crystal	space group	method	result	lab value
AuCu6Pt	No. 225	EAM (force field)	speed of sound (shear waves, polycrystal) 1.687 km/s; ΘD (elastic) 244.5 K	-
zinc-blende AlP	No. 216	HSE06@PBE	calculated band gap Eg 2.31 eV	band gap = 2.5 eV (0 K)